Q: What does r²SCAN+U give for CrTa2O5N [P21]?
A: The m_e* is 0.87 m₀.

Q: What does r2SCAN meta-GGA give for CrCo2Ir [Ama2, no. 40]?
A: The μ_0M is 0.24 T and the Fermi-level spin polarization is -40 %.